DFT results

compound & symmetry & case & theory & remark & result \\
\hline
GaAl7N8 & Cm & B(Ga) defect, atomically ordered alloy, each species in equilibrium with its pure elemental phase & DFT-HSE06 & not checked against measurements & E_form (EF at midgap) 0.54 eV; ground-state defect charge for EF − EV = Eg/2 0.00 e; defect formation energy at the valence band maximum (q = 0) 0.54 eV \\
trigonal Te & - & C(Te) defect, using elemental reference phases for the atomic chemical potentials & r2SCAN+rVV10 with HSE06 band edges & an unsure finite-size correction; not checked against measurements & E_form (EF at midgap) 4.21 eV; ground-state defect charge for EF − EV = Eg/2 -1 e \\
sinoite (Si2ON2) & - & Cl(N) defect, using elemental reference phases for the atomic chemical potentials & rev-vdW-DF2 with HSE06 band edges & not converged with the cell's size; not checked against measurements & E_form (EF at midgap) 4.93 eV; ground-state defect charge for EF − EV = Eg/2 0.00 e \\
InP & - & Mg(In) defect, using elemental reference phases for the atomic chemical potentials & DFT-HSE06 & not checked against measurements & E_form (EF at midgap) -0.13 eV; ground-state defect charge for EF − EV = Eg/2 -1 e; defect formation energy at the valence band maximum (q = -1) 0.58 eV \\
2H-MoS2 & P63/mmc & Br on S's site, with the pure elements as reservoirs & rev-vdW-DF2 with HSE06 band edges & not checked against measurements & E_form (EF at midgap) 1.54 eV; ground-state defect charge for EF − EV = Eg/2 1 e \\
ScAl7N8 & Cm & Si(i) defect, atomically ordered alloy, each species in equilibrium with its pure elemental phase & r2SCAN with HSE06 band edges & a lower state may be missing; the guest may have taken a host atom's site; an unsure finite-size correction; not checked against measurements & E_form (EF at midgap) 5.59 eV; ground-state defect charge for EF − EV = Eg/2 3 e \\
monoclinic HfO2 & P21/c & Cu on Hf's site, with the pure elements as reservoirs & DFT-HSE06 & a hybrid suits this metal reservoir poorly; not checked against measurements & E_form (EF at midgap) 9.28 eV; ground-state defect charge for EF − EV = Eg/2 -2 e; defect formation energy at the valence band maximum (q = +3) 10.55 eV; defect formation energy at the valence band maximum (q = +2) 10.99 eV; defect formation energy at the valence band maximum (q = +1) 11.59 eV; defect formation energy at the valence band maximum (q = -1) 13.47 eV \\
ferroelectric orthorhombic ZrO2 & - & C(O) defect, Wyckoff 4a site with 3 Zr + 1 O neighbours, mean distance 2.23 Å, chemical potentials set to the elemental phases & DFT-HSE06 & not checked against measurements & E_form (EF at midgap) 7.96 eV; ground-state defect charge for EF − EV = Eg/2 3 e; defect formation energy at the valence band maximum (q = +4) -2.79 eV; defect formation energy at the valence band maximum (q = +3) -0.33 eV; defect formation energy at the valence band maximum (q = +2) 2.58 eV; defect formation energy at the valence band maximum (q = 0) 8.70 eV \\
cuprite (Cu2O) & - & W(Cu) defect, using elemental reference phases for the atomic chemical potentials & DFT-HSE06 & a hybrid suits this metal reservoir poorly; not checked against measurements & E_form (EF at midgap) 3.07 eV; ground-state defect charge for EF − EV = Eg/2 1 e; defect formation energy at the valence band maximum (q = +2) 1.94 eV; defect formation energy at the valence band maximum (q = +1) 2.05 eV; defect formation energy at the valence band maximum (q = 0) 3.08 eV; defect formation energy at the valence band maximum (q = -1) 4.44 eV \\
In3AlAs4 & P-43m & Ga(Al) defect, atomically ordered alloy, each species in equilibrium with its pure elemental phase & DFT-HSE06 & not checked against measurements & E_form (EF at midgap) 0.37 eV; ground-state defect charge for EF − EV = Eg/2 0.00 e; defect formation energy at the valence band maximum (q = 0) 0.37 eV \\
CuAu-ordered GaAlAs2 & - & Mg(Al) defect, atomically ordered alloy, each species in equilibrium with its pure elemental phase & DFT-HSE06 & not checked against measurements & E_form (EF at midgap) 0.43 eV; ground-state defect charge for EF − EV = Eg/2 -1 e; defect formation energy at the valence band maximum (q = -1) 1.35 eV \\
InN & - & O(i) defect, using elemental reference phases for the atomic chemical potentials & rev-vdW-DF2 with HSE06 band edges & an unsure finite-size correction; a lower state may be missing; not checked against measurements & E_form (EF at midgap) 0.30 eV; ground-state defect charge for EF − EV = Eg/2 1 e \\